Computed values

At the transition-state theory on optB88-vdW//r2SCAN+rVV10 level, the reaction C3H7O* → C3H6O + H* at a full inhibitor layer of isopropanol (bound by iPrOH → C3H7O* + ½ H2; 3.4 per nm²) on Cu(111) (clean surface) (A = 1.48 nm² per cell) (remark: r2SCAN+rVV10 missed its lab check on layers' densities and losses) shows an Arrhenius activation energy in the forward direction at 250 °C of 1.01 eV, a lg(k_forward/s⁻¹) at 250 °C of 4.0, a log10 of the rate constant of the reverse reaction in s⁻¹ at 250 °C of 5.2, an Arrhenius activation energy for desorption of the gaseous product at 250 °C of 0.44 eV and a log10 k_des (k_des in s⁻¹) for the gaseous product at 250 °C of 11.4.
According to r2SCAN+rVV10, tricarbonyl(1,3-cyclohexadiene)ruthenium adsorbed on a full inhibitor layer of aniline (bound by aniline → C6H6N* + ½ H2; 4.5 per nm²), less one molecule per cell, on TiN(100) (clean surface) (A = 1.78 nm² per cell) (remark: not checked against measurements) has a molecular adsorption energy (negative if bound) of -0.59 eV.
According to transition-state theory on optB88-vdW//r2SCAN+rVV10, the reaction C6H13S* → C6H13* + S* at a full inhibitor layer of hexanethiol (bound by HexSH → C6H13S* + ½ H2; 5.7 per nm²) on bare Ru(0001) (1.57 nm² cell) (remark: r2SCAN+rVV10 missed its lab check on layers' densities and losses; the products may lie far above their lowest places; with estimated vibrations) has a log10 of the rate constant of the reverse reaction in s⁻¹ at 250 °C of 9.6.
At the transition-state theory on optB88-vdW//r2SCAN+rVV10 level, the reaction O-H* + MoO2Cl2 → O-MoO2Cl* + HCl at a full inhibitor layer of (dimethylamino)dimethyl(3,3,3-trifluoropropyl)silane (bound by SiMe2(C2H4CF3)(NMe2) + H* → SiC5H10F3* + C2H7N; 2.1 per nm²), less one molecule per cell, on a-SiO2 (4.1 OH/nm²) (cell footprint 1.45 nm², gas pressure set to 10 Pa) (remark: not checked against measurements; one patch of a glass that a learned potential made; the slab has a lower form; with estimated vibrations) shows a log₁₀ of the net reaction rate per surface site (s⁻¹) at 250 °C, side reactions ignored of -1.8, a log₁₀ of the net reaction rate per surface site (s⁻¹) at 400 °C, side reactions ignored of -1.8 and a log₁₀ of the net reaction rate per surface site (s⁻¹) at 550 °C, side reactions ignored of -1.7.
At the transition-state theory on rev-vdW-DF2//r2SCAN+rVV10 level, the reaction O-H* + HfCp(NMe2)3 → O-Hf(C5H5)(NMe2)2* + HNMe2 (HfCp(NMe2)3 = (cyclopentadienyl)tris(dimethylamido)hafnium) at a full inhibitor layer of 1-octanethiol (bound by OctSH + OH* → C8H17S* + H2O; 4.2 per nm²) on a-HfO2 (6.7 OH/nm²) (cell footprint 1.19 nm², gas pressure set to 10 Pa) (remark: not checked against measurements; from a constrained structure, not a true saddle; one patch of a glass that a learned potential made; with estimated vibrations) shows a lg(k/s⁻¹) for the reaction starting from the adsorbed state, 250 °C of -117.3.
According to optB88-vdW//r2SCAN+rVV10, an inhibitor layer of (tert-butyl)(dimethylamino)dimethylsilane (bound by SiMe2(tBu)(NMe2) → SiC8H20N* + ½ H2) on bare W(110) (1.48 nm² cell) (remark: r2SCAN+rVV10 missed its lab check on layers' densities and losses; its electronic state is in doubt) has a θ_sat, until sites run out or further molecules gain over 0.9 eV less than the first of 2.0 molecules per nm².
At the transition-state theory on r2SCAN+rVV10 level, the reaction Si-H* + Ru(tmm)(CO)3 → Si-Ru(CO)3(tmm·H)* (Ru(tmm)(CO)3 = tricarbonyl(trimethylenemethane)ruthenium) on H-terminated Si(110) (one H per top-layer Si atom) (cell footprint 1.25 nm², gas pressure set to 10 Pa) (remark: this method missed its lab check on sticking probabilities; from a constrained structure, not a true saddle; the product can fall back, so it assumes a further step that takes 1 s; with estimated vibrations) shows a log₁₀ of the net reaction rate per surface site (s⁻¹) at 150 °C, side reactions ignored of -15.8, a log₁₀ of the net reaction rate per surface site (s⁻¹) at 250 °C, side reactions ignored of -15.2, a log₁₀ of the net reaction rate per surface site (s⁻¹) at 350 °C, side reactions ignored of -14.8 and a log₁₀ of the net reaction rate per surface site (s⁻¹) at 450 °C, side reactions ignored of -14.5.